1. W (tungsten) (space group Im-3m, No. 229), periodically ordered alloy containing 1 In_W per 16 W lattice sites, neutral W15In cell of symmetry Pm-3m: GGA-PBEsol mean lattice parameter ⟨a⟩ (host-cell basis) 3.168 Å
2. clean Ru(10-10) surface after uptake of 13.1 F atoms/nm², reaction F(g) → F(surface), 0.92 nm² cell: RPBE//r2SCAN+rVV10 (remark: r2SCAN+rVV10 missed its lab check; r2SCAN+rVV10's magnetism here may be an artefact) mean ΔE_rxn from zero up to this coverage -3.57 eV